With DFT-r2SCAN, we obtain for Ir-193 Mossbauer data on intermetallic IrZn2 in Pnma, No. 62 an Ir IS vs. Ir metal of -1.08 mm/s.

With r²SCAN+U shifted to the HSE06 gap, we obtain for CaNi2V2O18P4 in Pmc21, No. 26 a calculated onset energy in excess of the band gap E_g of 0.01 eV, an optical absorption edge at 10 μm⁻¹ (direct transitions only) of 2.75 eV, an α_dir(589 nm) of 0.00 per μm and an ideal solar cell efficiency η (thickness L = 0.5 μm, direct absorption) of 12.8 %.

Calculations on KZnGaCl4 (potassium zinc gallium chloride) in P21/m, No. 11 with r²SCAN with spin–orbit coupling yield a spin-orbit-induced spin splitting in the valence band of 0.00 meV, a linear-in-k valence-band spin-splitting parameter of 0.00 eV Å, a spin-splitting energy ΔE (CB) of 0.00 meV and a linear spin-splitting coefficient of the conduction band of 0.00 eV Å.

With DFT-r2SCAN, we obtain for AuSe (gold selenide) in C2/c, No. 15 an avg. Bader charge (Au) of 0.11 e and an avg. Bader charge (Se) of -0.11 e.

With DFT-r2SCAN, we obtain for CaGeP2 in I-42d, No. 122 a cell volume per atom of 23.1 Å³/atom.

Calculations on ScSe2 (scandium selenide) in C2/m, No. 12 with DFT-r2SCAN yield a bulk modulus of 68 GPa.

With DFT-r2SCAN, we obtain for intermetallic PdAuAl in P-62m, No. 189 an interband part of Im ε(ω) at a photon energy of 3 eV of 10 and an interband part of Im ε(ω) at a photon energy of 5 eV of 6.4.

With DFT-r2SCAN, we obtain for HfRh4In3 in I4/mmm a nearest-neighbour Hf–Rh distance of 2.77 Å and a nearest-neighbour Rh–In distance of 2.77 Å.